Computed values

Q: What does DFT-HSE06 give for an O vacancy in amorphous Ga2O3 (mean over samples) (remark: a learned potential made the glass; not checked against measurements; the RPA puts such levels lower in energy)?
A: The trap depth below E<sub>C</sub> of the (+2/0) level, with the energetically preferred site taken for each charge is 0.32 eV.

Q: What does HISS give for O_i in a-InGaZnO<sub>4</sub> (quench rate 270 K/ps) (at a site where it rests at charge 0 as a peroxide ion, with O bonded to Ga at 2.10 Å, In at 2.19 Å, Ga at 2.28 Å, and O bonded to In at 2.22 Å, In at 2.24 Å) (remark: a learned potential made the glass; not checked against measurements, and a related check on crystals missed; a single hole may be bound too weakly; one site in one model; includes a lasting rearrangement of the glass)?
A: The transition level ε(-/0) measured down from the CBM is 1.26 eV, the transition level ε(2-/-) measured down from the CBM is 1.80 eV, the transition level ε(-/0) measured from the VBM is 2.24 eV and the transition level ε(2-/-) measured from the VBM is 1.70 eV.